formula & space group & functional & r2SCAN logarithmically averaged phonon energy ħω_log [meV] & r2SCAN London penetration depth λ$_L$ in the clean limit [nm] & r2SCAN superconducting coherence length in the clean limit [nm] & r2SCAN superconducting gap anisotropy on the Fermi surface [%] & r2SCAN-calculated λ × mean-squared phonon energy [meV²] & superconducting thermodynamic critical field B$_c$ at T = 0 K [mT] \\
\hline
TiReTc$_2$ & Fm$\bar{3}$m & DFT (r2SCAN) & 18.2 & 52 & 45 & 53 & 335 & 108 \\